Simulation summary

According to ωB97X-D3(BJ), an intermediate of the gas-phase protolysis Pt(MeCp)(CH3)2Cl + HCl → Pt(MeCp)(CH3)Cl2 + CH4 (singlet PES, new H–C bond alongside the initial Pt–C bond, without any other reacting bonds) has a Pt-C bond length (bond that breaks during the reaction) of 2.49 Å, a Pt-C Mayer bond order (bond broken by the reaction) of 0.36, a H-Cl bond length (bond that breaks during the reaction) of 2.39 Å, a H-Cl Mayer bond order (bond broken by the reaction) of 0.13, a Pt-Cl internuclear distance for the bond formed in going from reactants to products of 3.54 Å and a Mayer bond order (MBO) of the Pt–Cl bond created during the reaction of 0.16.

At the r2SCAN level, the Ga–Be complex (Ga_Al–Be_Al) in aluminium nitride (net charge -1 e) (remark: such values missed their lab check, which had only other elements) shows an initial-state Al 2p core-level binding-energy shift relative to the perfect crystal, averaged over 2 atoms 2.6 Å from the defect center of -0.57 eV, an initial-state Al 2p core-level binding-energy shift relative to the perfect crystal, averaged over 2 atoms 2.7 Å from the defect center of -0.60 eV, an initial-state Al 2p core-level shift ΔE_B with respect to the perfect crystal for the atom at 3.7 Å from the defect centre of -0.54 eV and an initial-state Al 2p core-level binding-energy shift relative to the perfect crystal, averaged over 2 atoms 4.3 Å from the defect center of -0.55 eV.

According to DLPNO-CCSD(T)/CBS//B3LYP-D4 plus ωB97M-V/SMD solvation, the aqueous cleavage of the Si-P bond of SiF3-PH2 (a cluster model of phosphorus-doped silicon) by HF2⁻ (3 further explicit waters, etchant at 1 mol/L, associative path) (remark: this method missed its lab check; rough, as its top isn't a saddle) has a Gibbs free energy barrier at 25 °C (largest rise from the reactants or any preceding minimum) of 36.7 kJ/mol and a per-bond log10 TST rate (rate in s⁻¹) for 1 M etchant at T = 25 °C of 6.4.

At the DD-PBE0 on HSE06 geometries level, the Si–Cu complex (Si_Zn–Cu_Zn) in zinc monoxide (q = +2, S = 1/2, approximately C1 symmetry) shows a total spin population on the Cu atoms of 0.75 electrons, a total spin population on the O atoms of 0.23 electrons, a total spin population on the Si atoms of 0.00 electrons and a total spin population on the Zn atoms of 0.01 electrons.

At the PBEsol on rescaled r2SCAN geometries level, one chlorine atom introduced into the amorphous Ti35Al15N50 structure (average over simulation cells, zero-point energy not included) (remark: not checked against measurements; the glass itself settled at a saddle, which makes this unsure; a cell of the glass isn't fully settled; the settled glass's own saddles weren't calculated, which makes the barrier unsure; one hop may have a higher saddle; an unconverged hop may be higher; leaves out a cell with no converged saddle; for H in metallic glasses such barriers are mostly above the measured ones; a learned potential made the glass) shows an energy barrier to permeation per permeating atom measured from gas-phase Cl2 of 1.77 eV.

At the r2SCAN ΔSCF on r2SCAN+rVV10 geometries level, a W atom (bonded to 6 C) of intact adsorbed W(CO)6 on bare, unpassivated (-111) surface of the monoclinic polymorph of ZrO2 (at a coverage of 0.75/nm²) (remark: its lab check passed, but had no case like this; its calibration, in a metal, may not carry over; less sure for a transition metal in a compound) shows a BE(W 4f7/2) relative to E_vac of the surface prior to adsorption (single-line experimental calibration) of 36.38 eV.

At the detailed balance with unit sticking on optB88-vdW//rev-vdW-DF2 level, Al(CH3O)(CH3)2 on aluminum-terminated D0₂₃-structured ZrAl3(110) (remark: the same calculation in rev-vdW-DF2 missed its lab check on binding energies; some starts fell apart, so it may be short-lived) shows a log10 of the desorption rate constant in s⁻¹ at 200 °C of -1.1, a log10 of the desorption rate constant in s⁻¹ at 300 °C of 2.3 and a log10 of the desorption rate constant in s⁻¹ at 400 °C of 4.7.

At the rev-vdW-DF2 level, RhOCp adsorbed on Rh(100) (remark: a bond is so stretched that an adsorbate may be little more than its pieces) shows a net Bader charge of the adsorbate of -0.60 e, a ΔWF on adsorption, 1.16 nm² per adsorbate of -0.67 eV and a highest-frequency harmonic mode of the adsorbate of 3107 cm⁻¹.

According to harmonic transition-state theory on RPBE//rev-vdW-DF2, the elementary step Al(Me-amd)Cl2* → AlCl2* + Me-amd* on the Al/Ru-terminated RuAl (110) facet (Me-amd: N,N'-dimethylacetamidinate) has a log10(k_1/s⁻¹), forward step, T = 200 °C of 8.2, a log10(k_1/s⁻¹), forward step, T = 300 °C of 8.8, a log10(k_1/s⁻¹), forward step, T = 400 °C of 9.2, a common logarithm of the rate constant of the back reaction in s⁻¹ per site, at 300 °C and unit coverages of 6.4 and a log10 of the reaction probability per incident gas molecule at 300 °C of -10.1.

According to r2SCAN, the 180° domain wall on (10-10) in wurtzite AgI (the zigzag inversion boundary IDB*) (remark: not checked against measurements; the functionals may have ended in unlike forms of the wall) has a domain wall energy of 11.2 mJ/m².

According to LAK on r2SCAN geometries, an In atom (neighbours O at 2.03, 2.07, 2.15, 2.21 and 2.33 Å; nearest metal In at 3.10 Å; 2.47 Å from the defect) at an O vacancy (charge +2; the missing O was bonded to 3 In; nearest metals In at 1.9 Å, In at 2.2 Å, In at 2.5 Å, In at 3.0 Å and In at 3.2 Å) in In-Zn-O in the amorphous phase (In:Zn at. ratio 2:1) (remark: such values missed their lab check, which had only other elements; a learned potential made the glass) has a C_Q(¹¹⁵In) of -257 MHz and an electric-field-gradient (EFG) asymmetry η of 0.32.

According to r2SCAN, the Nb–N complex (Nb_W–N_S) in tungstenite (tungsten(IV) sulfide) [#194] (2H polytype, at the measured lattice, charge 0, Cs symmetry, local vibrational mode: the 5th highest of 5, mostly of atoms other than the defect's N, in a phonon gap) (remark: its lab check passed, but had no case like this) has a harmonic wavenumber of 206 cm⁻¹.